Simulation summary

Ni2PdS4 (I4_1/amd, No. 141), manganese atom occupying a nickel lattice site (Mn_Ni), 1/8 substitution / AM05 (remark: doubtful: it includes the strain energy of another functional's geometry) / substitution energy: -0.6 eV
potassium uranate (I4/mmm, No. 139), vanadium atom occupying a uranium lattice site, 20% V-doped / LDA+U / net spin magnetisation per cell: 1 μB
Bi2Sb4Se9 (P-1, No. 2) / HSE06+D3 / calculated bandgap energy: 0.6 eV
Zn6CuHf2 (P-3m1, No. 164) / DFT-PBEsol / N(E) within ~0.2 eV of E_F: 0.607 states/eV per atom
Ti3Sr2O8 (C2/m, No. 12), scandium atom occupying a titanium lattice site (Sc_Ti) (site 2 of 2), 1/6 substitution / DFT-PBEsol (remark: doubtful: the moment doesn't fit the electron count, so bands are partly filled on this k-mesh) / net spin magnetisation per cell: 0.641 μB / highest spin magnetic moment among all atomic sites: 0.084 μB
Mg4HfZr3Rh4Ga4 (P-43m) / DFT-HSE06 (remark: doubtful: it includes the strain energy of another functional's geometry) / formation enthalpy: -0.7 eV per atom
FeSO4 (Pnma), neutral O vacancy (1-fold site), 48-atom cell, from the pure elements / r2SCAN+rVV10 (remark: doubtful: it includes the strain energy of another functional's geometry) / formation energy: 3.2 eV
(100) Bi2CuY surface (P4/nmm, No. 129), thickness t = 4.5 Å / PET-MAD-S 1.6 (machine-learned potential) / γ_surf: 0.5 J m⁻²
Pb2ScBa3O9 (P-3m1, No. 164), antimony atom occupying a lead lattice site (Sb_Pb), 1/4 substitution / DFT-HSE06 (remark: doubtful: a missing or small moment may come from starting with too little spin, or none) / substitution energy: -5.2 eV
MgLa9Sn2 (P4/mmm) / r2SCAN-L (remark: doubtful: the average over energy may be far from the value at the Fermi level itself, and can even change the other way) / N(E) within ~0.4 eV of E_F: 1.318 states/eV per atom
InGa2Te3 (Cm) / r2SCAN+D3(BJ) / average volume per atom: 32 Å3/atom
PtMgAs (F-43m, No. 216), neutral arsenic antisite on the platinum site (As_Pt), supercell size: 48 atoms / r2SCAN+SOC (remark: doubtful) / N(E) within ~0.4 eV of E_F: 0.351 states/eV per atom
In3CuP2Te2 (P-4m2, No. 115), sulfur atom occupying a phosphorus lattice site (S_P), 1/8 substitution / SG4 / calculated electronic gap between occupied and empty levels: 0.000 eV
Sn5Ge5Si2 (Cm), neutral Si-on-Ge antisite (next to 2 Ge and 2 Sn), 36-atom cell / r2SCAN+SOC / N(E) within ~0.4 eV of E_F: 0.065 states/eV per atom
TiZr2Si2 (P4/mbm, No. 127), vanadium atom occupying a titanium lattice site, 1/6 substitution / DFT-HSE06 / substitution energy: 0.4 eV
ordered AlTa0.5Nb0.5O4 (Cm, No. 8), tin atom occupying an aluminum lattice site (Sn_Al) (site 1 of 2), 1/8 substitution / DFT-HSE06 (remark: doubtful: the cells may be in different spin or electronic states, so their differences needn't come from the stated change) / calculated maximum bandgap in the neighbourhood of the Fermi energy: 4.495 eV / net spin magnetisation per cell: 0.000 μB / highest spin magnetic moment among all atomic sites: 0.242 μB